CaTi3Bi4 in Fmmm / r2SCAN / ratio of the second-largest to the largest principal plasma energy 0.98 / solar absorptance α_s (flat surface) 46 % / visible light transmittance of a film 10 nm thick 26 % / quasi-static Q_LSPR (−ε_1/ε_2) at 633 nm 0.00 / reflectivity at 633 nm 55 % / 633 nm reflectivity contrast between light polarizations 5 points